Q: What does r2SCAN+rVV10 give for (001)-oriented polar orthorhombic Hf0.5Zr0.5O2 (space group Pca2_1) between short-circuited tantalum-terminated TaN(111) electrodes (8 cation planes thick, ordered alloy, rock-salt TaN strained to fit the film, abrupt single-domain model, polarization counted from cubic fluorite, with 1/2 O added for each outermost cation at its top interface, polarized toward the top interface, at the interface that the polarization points toward) (remark: not checked against measurements; an electrode reconstructed)?
A: The areal density of contacts from the film's Hf to the electrode's Ta is 11.4 per nm², the shortest length of contacts from the film's Hf to the electrode's Ta is 3.09 Å and the mean length of contacts from the film's Hf to the electrode's Ta is 3.43 Å.